Simulation summary

| compound | case | method | remark | result |
|---|---|---|---|---|
| aqueous ligand substitution [VF5(OH)]⁻ + HF → [VF6]⁻ + H2O | - | r2SCAN-D4/SMD//B3LYP-D4 with no outer waters | not checked against measurements, and ωB97M-V/SMD's mean absolute error on binding constants is 8.1 log units | logarithm of the equilibrium constant (log_10 K) at 25 °C 5.2 |
| V_O–H complex near the a-Al2O3/bixbyite In2O3(001) interface | 2.4 Å into the bixbyite In2O3 from interface 1 | HISS | one site in one model; the passivant doesn't stay bonded at the defect; its depth differs with its charge; the same calculation in HSE06 missed its lab check | E(+3/+1) − EV in bixbyite In2O3 3.02 eV |
| low-density amorphous structure of InGaZnO4 at 5.24 grams per cubic centimetre | O atom (bonded to 1 In and 3 Zn; 2.69 Å from the defect) at an O vacancy (charge +2; the missing O was bonded to 1 Ga and 2 Zn; nearest metals Zn at 2.1 Å, Zn at 3.1 Å, Zn at 3.3 Å, Zn at 3.4 Å and In at 3.4 Å) | r²SCAN | such values missed their lab check; a learned potential made the glass; includes a lasting rearrangement of the glass | ¹⁷O quadrupolar coupling constant C_Q 3.48 MHz; asymmetry ηQ of the quadrupole coupling tensor 0.50 |
| SiO2 on Si0.75Ge0.25(001) pseudomorphic to Si | Si dangling bond (backed by two Si and one Ge, a centre of the Pb family) near the interface, 0.9 Å into the Si0.75Ge0.25 from interface 1, total charge 0, reaction: Si• + H2 → Si-H + H | r2SCAN+rVV10 + transition-state theory with a kT/h prefactor | one path at one site in one model; the released atom ends up bonded, not free; the same calculation in HSE06 missed its lab check | log10 of the ZPE-corrected forward rate constant in s⁻¹ at 125 °C 0.5; log10 of the ZPE-corrected forward rate constant in s⁻¹ at 400 °C 5.8 |
| reaction Ru(C2H5)Cp(CO)2* → RuCp(CO)2* + C2H5* on Ru(0001) precovered with 1.3 (Cp) per nm² | 1.59 nm² cell | rev-vdW-DF2 | - | transition-state Ru–C bond length for the bond being broken 2.60 Å; magnitude of the imaginary vibrational wavenumber at the saddle point, slab kept rigid 333 cm^-1; transition-state net Bader charge of the adsorbate -1.03 e; ΔE_ZPE‡ for the forward reaction -0.11 eV |
| Ag(111) with 3.5 Cl per nm² on its terrace | etch step *AgCl + *Cl → AgCl2(g) (the Ag is an adatom, and takes Cl from the terrace), 1.15 nm² cell | r2SCAN+rVV10 | - | ΔZPE of the barrier 0.00 eV |
| amorphous In-Zn oxide (In:Zn = 1:5) | Zn atom (bonded to 5 O; 2.51 Å from the defect) at interstitial H (charge +1; as a hydroxyl; nearest metals Zn at 2.4 Å, Zn at 2.5 Å, Zn at 2.6 Å, Zn at 2.6 Å and Zn at 2.7 Å) | HSE06 on r2SCAN geometries | such values missed their lab check; a learned potential made the glass; includes a lasting rearrangement of the glass | zinc-67 quadrupolar coupling C_Q 18.2 MHz |
| gaseous Rh(SiH3)(CO)2⁻ | doublet, anion of: dicarbonyl(silyl)rhodium | ωB97X-D3(BJ) | - | distance between Rh and Si 2.291 Å; centre-to-ligand Rh–C distance 1.891 Å; C-Rh-C bond angle 168 degrees; C-Rh-Si bond angle (min.) 89 degrees; widest C–Rh–Si angle 90 degrees |